β-Si3N4 (P63/m), Hf on Si's site, charge -1, spin 1/2, about Cs symmetry, nucleus: Si with 4 N at 1.72 to 1.74 Å, 4.6 Å from the atom with the most spin by HSE (remark: the isotropic part lacks core polarization) => weakest principal silicon-29 hyperfine coupling -61.6 MHz, ²⁹Si hyperfine parameter A2 (principal values ordered by magnitude) -61.8 MHz, silicon-29 hyperfine interaction along the principal axis of strongest coupling -72.9 MHz
gas-phase dissociative ionization e⁻ + Rh(Me-amd)(cod) → Rh(cod) + Me-amd⁺ (rearranged) + 2 e⁻, Me-amd: N,N'-dimethylacetamidinato, cod: 1,5-cyclooctadiene by PBE0-D3(BJ)//ωB97X-D3(BJ) (remark: not checked against measurements) => thermochemical threshold at 0 K 11.93 eV
gaseous WO2H, name: hydridodioxotungsten by ωB97M-V//ωB97X-D3(BJ) => W 5d character of the orbital vacated on vertical ionization 56 %, W 6s character of the orbital vacated on vertical ionization 21 %, O 2p character of the orbital vacated on vertical ionization 15 %, proportion of the orbital losing an electron on vertical ionization that is not described by the free atoms' occupied shells 6 %, root-mean-square (RMS) radius of the orbital from which the electron is removed in vertical ionization 1.4 angstrom
bare Si(100), with buckled dimers (p(2×2)), band of the symmetric C-H stretch of CH3 bonded to N (the lower in wavenumber of 2 such; 3 modes per cell) at the reacting site after the step Hf(NEtMe)4 → Hf(NEtMe)3* + NEtMe*, 1.2 nm² cell by r2SCAN+rVV10 (remark: the product may have lower forms) => intensity-weighted band center in the harmonic approximation 2937 1/cm, anharmonic frequency (Morse estimate) 2804 1/cm, harmonic frequency ω of the deuterated analog (D for H) 2111 1/cm
bcc Mo Σ19 (116)[1-10] symmetric tilt grain boundary containing Zn, one segregated atom for every 0.61 nm² of boundary by RPBE (remark: the same calculation in r2SCAN missed its lab check) => impurity segregation energy from substitutional solution in bulk molybdenum, energetically most favourable site (negative if bound) -0.84 eV
MoSi2 (I4/mmm), free-standing 0.78 nm thick (001) film, 6 atomic layers, both faces Si-terminated and cut 1.29 Å above the next Mo layer, with 9.7 H atoms/nm² adsorbed in an ordered layer on the top face by r²SCAN (remark: not checked against measurements) => adsorption energy per H atom relative to ½ H2 (negative = bound, no ZPE) -0.59 eV
one W atom on free-standing monolayer 1H-WSe2 with a vacancy of one W and three of its Se neighbours (cut from the upper face) by rev-vdW-DF2 on r2SCAN+rVV10 geometries (remark: not checked against measurements; a trap on the path costs more to leave; from below, a trap on the path costs more to leave; leaving the opening costs more) => energy barrier for penetration through the sheet from above, measured from the landing site 0.78 eV, through-layer migration barrier for an atom landing on the lower face, relative to its landing site 0.10 eV
third intermediate in the aqueous cleavage of the Si-O bond of Si(OH)F2-OSiH3 (a cluster model of SiO2) by water (helped by HF), 3 further explicit waters, etchant at 1 mol/L, associative path; at this point: adduct by B3LYP-D4/C-PCM => distance between the central Si and the leaving O 1.907 angstrom
C (Fd-3m), shear displacement of 1/2[1-10] across the (111) slip plane, shuffle-set slip, 10×10²⁰ conduction electrons per cubic centimeter by PBEsol on r2SCAN geometries (remark: not checked against measurements) => unstable stacking fault energy γ_usf with in-plane relaxation also allowed 7492 mJ/m²
magnesium-doped ZnO, hexagonal BN-like polymorph with planarity enforced, 16.7% cation-site doping, pinned to the wurtzite polymorph's (0001) surface mesh, biaxial in-plane strain of +1%, cation disorder from a single Zn40Mg8O48 SQS by r2SCAN+rVV10 => V per cation 21.63 Å^3, c-to-a ratio 1.437, mean in-plane stress (tensile positive) -16.5 GPa
gas-phase DEA reaction MoO2H + e⁻ → MoO2 + H⁻ by ωB97M-V//ωB97X-D3(BJ) (remark: not checked against measurements) => thermochemical threshold at 0 K 2.27 eV
the gas-phase dissociative electron attachment e⁻ + B(OMe)2 → B(OMe) + OCH3⁻ by CCSD(T)//ωB97X-D3(BJ) (remark: not checked against measurements) => thermochemical threshold at 0 K 2.01 eV
rock-salt MgO with 1 Be for Mg in 16 formula units, (111) film at +2% biaxial strain, space group Cm, pseudocubic axes a ≤ b ≤ c by GGA-PBEsol (remark: not checked against measurements) => lattice parameter a 4.243 angstrom, cell parameter along the b axis 4.246 angstrom, unit cell parameter c 4.246 angstrom, formula unit volume Vfu 19.11 Å^3, maximum absolute deviation of the lattice angles α, β, γ from 90° 1.2 degrees
the gas-phase reaction ZrCl3(dmae) → ZrCl3 + dmae, dmae: 2-dimethylaminoethoxo by ωB97M-V//PBE0-D3(BJ) (remark: not checked against measurements) => BDE at 298 K 543.6 kJ/mol, ΔG (298 K, 1 bar) 481 kJ/mol, ΔG (500 K, 1 bar) 438 kJ/mol, ΔG (700 K, 1 bar) 397 kJ/mol
Ru(EtCp)2 adsorbed on bare Ni(111), adsorbed as the whole molecule, 1.20 per square nanometre by rev-vdW-DF2 (remark: partly dissociated, with a bond stretched by over 18%) => d_min(Ru_ads-Ni_surf) 2.44 angstrom
silicon nitride wet-etch step in which aqueous H3O⁺ breaks the Si-N bond of the model cluster Si(NH2)3-NHSiH3 by acid hydrolysis, explicit solvation by 3 further H2O, 1 mol/L etchant, second pathway other than the lowest identified, proceeding associatively by r2SCAN-D4/SMD//B3LYP-D4 (remark: this method missed its lab check; ωB97M-V's Si-N barriers are far below those from measured etch rates) => ΔG‡ at 25 °C (maximum rise in G from the reactants or any prior minimum) 63.4 kJ/mol